clean cobalt (0001) surface, ordered monolayer of the amine C10H6F17N (R-NH2 → RNH2*, R = 1H,1H,2H,2H-perfluorodecyl), 3.17 molecules per nm², 1 per cell | rev-vdW-DF2 (remark: not checked against measurements; uncertain by about 0.2 μB) | spin moment change Δm_s of the FM slab on coating: -0.3 μB per molecule
clean nickel (111) surface, ordered monolayer of the thiol C10H5F17S (R-SH → RS* + ½ H2, R = 1H,1H,2H,2H-perfluorodecyl), 3.21 molecules per nm², 1 per cell | r2SCAN+rVV10 on rev-vdW-DF2 geometries (remark: not checked against measurements; uncertain by about 0.2 μB) | spin moment change Δm_s of the FM slab on coating: -0.2 μB per molecule